DFT results

Task: estimate the r2SCAN meta-GGA result for monoclinic MnRhTiS4 [Cm].
Answer: main component Vzz of the EFG tensor at Mn -1.87 ×10²¹ V/m², asymmetry parameter of the electric field gradient at Mn 0.17, Mn NQCC (absolute value) 14.9 MHz, highest NQR transition frequency for Mn 4.44 MHz, main component Vzz of the EFG tensor at Rh 0.93 ×10²¹ V/m² and asymmetry parameter of the electric field gradient at Rh 0.80

Q: What does r2SCAN meta-GGA give for rhombohedral ScCu9Sn2 [R-3m]?
A: The main component Vzz of the EFG tensor at Sc is 3.13 ×10²¹ V/m², the asymmetry parameter of the electric field gradient at Sc is 0.00, the Sc NQCC (absolute value) is 16.6 MHz, the highest NQR transition frequency for Sc is 3.56 MHz, the main component Vzz of the EFG tensor at Sn is -1.69 ×10²¹ V/m² and the asymmetry parameter of the electric field gradient at Sn is 0.00.